According to r2SCAN+U+rVV10, CsAgCo$_{2}$Cl$_{8}$ (space group #1) has a largest spin moment within a sphere of 2.80 μB.
At the r2SCAN level, SrCa$_{2}$F$_{7}$ (space group #12) shows a largest spin moment within a sphere of 0.55 μB.
At the r2SCAN level, CoRh$_{2}$Al$_{4}$ (space group #123) shows a largest spin moment within a sphere of 1.02 μB.
According to r2SCAN, Co3Sn4 (space group R-3m) has a largest spin moment within a sphere of 1.40 μB.
According to r2SCAN+rVV10, C$_{4}$H$_{8}$CuO$_{6}$ (space group #2) has a largest spin moment within a sphere of 0.67 μB.
At the r2SCAN level, NaOsF6 (space group Fm-3m) shows a largest spin moment within a sphere of 1.41 μB.
According to r2SCAN, CrPt$_{9}$Zn$_{2}$ (space group #123) has a largest spin moment within a sphere of 2.96 μB.
According to r2SCAN, Fe$_{2}$VS$_{4}$ (space group #8) has a largest spin moment within a sphere of 3.51 μB.